Q: What does r2SCAN on r2SCAN+rVV10 geometries give for a surface Ir atom (bonded to 9 Ir, and to Cl of the adsorbate; 1.2 Å below the adsorbate-free surface's top heavy atom; one of 3 alike) beside reacted SnCl4 (split into ClSn (on Ir) and 3 × Cl (on Ir)) on Ir(111) with one fcc-bound O atom per four top-layer Ir atoms (2×2 periodicity) (coverage 0.98 per nm²) (remark: other products may be lower)?
A: The Bader effective charge of iridium in the ground state is 0.12 e and the q_Bader(Ir) with the core hole (hole charge included) is -0.05 e.